Cl-for-Al substitution at the CSL interface of RuAl(110) and TiN(111) (N-terminated) (substituting on the most open Al site, one solute atom per 1.64 nm², matched at 13:21 surface cells, rotated by 11.3°, TiN strained by 1.7% and -1.2%) was studied in r2SCAN (remark: not checked against measurements; an idealized interface, with no sites tried inside the TiN), where its segregation energy from a substitutional site in bulk RuAl (negative if bound) equals -0.36 eV.
substitutional Ti on the Al site at the Σ3 (111)[1-10] symmetric tilt grain boundary of CsCl-type RuAl (substituting on the most open Al site, one solute atom per 0.62 nm²) was studied in r2SCAN (remark: not checked against measurements), where its segregation energy from a substitutional site in bulk RuAl (negative if bound) equals 0.47 eV.
Cl substituting for Ru at the metastable form of the coincidence interface of RuAl(110) with O-terminated α-quartz SiO2(0001) (substituting for Ru on the interface plane, one solute atom per 1.26 nm², matched at 10:6 surface cells, rotated by 0°, SiO2 strained by 1.1% and -1%) was studied in r2SCAN (remark: not checked against measurements; an idealized interface, with no sites tried inside the SiO2; the partner has distorted; the clean interface may be only metastable; a lower, rearranged form isn't counted; the host has moments that may be an artifact; the interface was relaxed in a higher electronic state; the solute relaxes over 1 Å off that site), where its segregation energy from a substitutional site in bulk RuAl (negative if bound) equals -4.22 eV.
ruthenium substituted for aluminum at the coincidence-site-lattice (CSL) interface of RuAl(110) and Ti(0001) (one antisite atom per 1.26 nm², matched at 10:18 surface cells, rotated by 5.3°, Ti strained by -2.2% and -4.2%) was studied in RPBE (remark: not checked against measurements; an idealized interface, with no sites tried inside the Ti; a lower structure may exist; a lower, rearranged form isn't counted), where its segregation energy from a substitutional site in bulk RuAl (negative if bound) (most stable site) equals -0.74 eV.